DFT results

Calculations on surface dissociation of CuO(cod)* into CuO* and cod* on Cu(111) (cod: 1,5-cyclooctadiene) with r2SCAN+rVV10//rev-vdW-DF2 (remark: this method puts whole depositions too far uphill) yield a reaction energy for separately adsorbed reactants and products of 1.22 eV.
With RPBE//rev-vdW-DF2, we obtain for the HCl* to Cl* + H* step over Si-terminated NbSi₂(101̄2) pre-covered by F at 13.7 per nm² (1.53 nm² cell) (remark: not checked against measurements; the surface itself rearranges; may include a further rebuilding of the surface) a reaction energy for separately adsorbed reactants and products of -0.32 eV.